Calculated properties

r2SCAN meta-GGA predicts that Ga2CuV (space group #123) has a net moment of 0.00 μB/atom.
r2SCAN meta-GGA predicts that NiTeS (space group #31) has a net moment of 0.00 μB/atom.
r²SCAN+U gives Np3MgTl2O12 (space group #2) a net moment of 0.06 μB/atom.
r2SCAN meta-GGA gives YbPt2B (space group P6222) a net moment of 0.04 μB/atom.
r²SCAN+U predicts that delafossite CuEuO2 has a net moment of 1.50 μB/atom.
r2SCAN meta-GGA gives Zr4MnSe8 (space group #12) a net moment of 0.00 μB/atom.
r2SCAN meta-GGA predicts that MnZr5Sb3 (space group #189) has a net moment of 0.00 μB/atom.
r²SCAN+U predicts that PuNaRb2Cl6 (space group #14) has a net moment of 0.50 μB/atom.
r²SCAN+U+rVV10 gives Na2WCl6 (space group P21/c) a net moment of 0.00 μB/atom.
r2SCAN meta-GGA predicts that GaLa2Si (space group #11) has a net moment of 0.00 μB/atom.
r2SCAN meta-GGA predicts that AlScY (space group #189) has a net moment of 0.49 μB/atom.
r2SCAN meta-GGA predicts that AgCa2F6 (space group #2) has a net moment of 0.11 μB/atom.
r2SCAN meta-GGA gives Re2CrSe4 (space group #1) a net moment of 0.00 μB/atom.
r2SCAN meta-GGA predicts that HgNa2Rb3F9 (space group #164) has a net moment of 0.13 μB/atom.
r2SCAN meta-GGA predicts that Ra2CaOsO6 (space group Fm-3m) has a net moment of 0.00 μB/atom.
r2SCAN meta-GGA predicts that PdMgCeSi2 (space group #119) has a net moment of 0.00 μB/atom.
r²SCAN+U predicts that NpF3 (space group P63/mmc) has a net moment of 1.00 μB/atom.
r2SCAN meta-GGA gives Pb3La5C (space group #193) a net moment of 0.12 μB/atom.
r2SCAN meta-GGA predicts that Pt3Co4Fe (space group #71) has a net moment of 1.50 μB/atom.
r²SCAN+U predicts that Sr2MnGaO5 (space group Fmmm) has a net moment of 0.00 μB/atom.
r2SCAN meta-GGA predicts that Ni2Fe5 (space group #139) has a net moment of 2.16 μB/atom.
r2SCAN meta-GGA gives AuFeTi2 (space group #123) a net moment of 0.00 μB/atom.
r2SCAN meta-GGA gives InFe2Th2 (space group #65) a net moment of 0.00 μB/atom.
r²SCAN+rVV10 predicts that MnY4Se7 (space group #8) has a net moment of 0.00 μB/atom.
r²SCAN+U+rVV10 predicts that CuRb2Br4 (space group #123) has a net moment of 0.00 μB/atom.
r²SCAN+U gives CrCaSi2O6 (space group #15) a net moment of 0.00 μB/atom.
r²SCAN+rVV10 gives NpScK2Se4 (space group #10) a net moment of 0.50 μB/atom.
r²SCAN+rVV10 gives UCe3Rb4Se8 (space group #166) a net moment of 0.38 μB/atom.
r2SCAN meta-GGA gives Bi2Ti5As2 (space group #64) a net moment of 0.00 μB/atom.
r2SCAN meta-GGA gives Ag2GeO4 (space group Fddd) a net moment of 0.00 μB/atom.
r2SCAN meta-GGA gives RuVTi2 (space group #123) a net moment of 0.00 μB/atom.
r²SCAN+rVV10 gives CeKTe4 (space group #125) a net moment of 0.17 μB/atom.